Simulation summary

compound  space group  system  theory  result
Nb5Mn  Cmmm, No. 65  -  TM  DOS near E_F (about ±0.2 eV) 0.989 states/eV per atom
CV2  P-3m1, No. 164  -2% biaxial strain in the (11-20) plane  PBEsol  DOS near E_F (about ±0.2 eV) 0.550 states/eV per atom; ⟨v_F⟩ 2.232 10⁵ m/s; elastic strain energy 14.25 meV atom⁻¹; half-trace of the in-plane stress tensor (compression negative) -11.04 GPa
Ni3Rh3Al2  Pmmm  on the lattice of Pt3Rh3Al2  r²SCAN  DOS near E_F (about ±0.2 eV) 0.999 states/eV per atom; near-E_F spin polarization -30.10 %; highest spin magnetic moment among all atomic sites 0.737 Bohr magnetons
SrTi2HfO6  P4/mmm, No. 123  at 4 GPa  r²SCAN  DOS near E_F (about ±0.2 eV) 0.457 states/eV per atom
Ti5MoCu4  P4/mmm, No. 123  -  r²SCAN  DOS near E_F (about ±0.2 eV) 0.774 states/eV per atom; near-E_F spin polarization -2.46 %; highest spin magnetic moment among all atomic sites 0.772 Bohr magnetons
Zr4PtIn3  P4/mmm  -  HSE06  DOS near E_F (about ±0.2 eV) 0.580 states/eV per atom; isotropic shear modulus μ (Hill approximation) 49.75 GPa; E_Hill 129.9 GPa; elastic stiffness c11 159.6 GPa; elastic stiffness c12 87.96 GPa; elastic stiffness c13 86.26 GPa
PdPt2AgO6  Cmmm, No. 65  -  r²SCAN  DOS near E_F (about ±0.2 eV) 0.381 states/eV per atom
NiCuPt  Imma, No. 74  at 4.5 GPa  HSE03  DOS near E_F (about ±0.2 eV) 0.292 states/eV per atom; near-E_F spin polarization -22.28 %; highest spin magnetic moment among all atomic sites 0.824 Bohr magnetons